Calculated properties

[PBEsol ΔSCF on r²SCAN+rVV10 geometries] adsorbate-free Ru (0001) facet, surface Ru atom (bonded to 9 Ru, and to Mo of the adsorbate; 0.1 Å above the adsorbate-free surface's top heavy atom) beside the adsorbed product of the step MoF6 → MoF5* + F*, at a coverage of 0.99/nm² (remark: its lab check passed, but had no case like this; the product may have lower forms): Ru 3d5/2 core-electron binding energy (CEBE) from EF on a scale anchored to one measured line = 279.92 eV, Ru 3d5/2 binding energy shift relative to the substrate peak = -0.07 eV